DFT results

m-hafnium dioxide, Nb_Hf, net spin 0 μB at charge +1 and 1 μB at charge 0 / HISS (remark: the host also self-traps holes; such values missed their lab check) / vertical emission energy if radiative (hole capture at charge 0) 3.12 eV / vertical photoionization energy (hole release from charge +1) 5.14 eV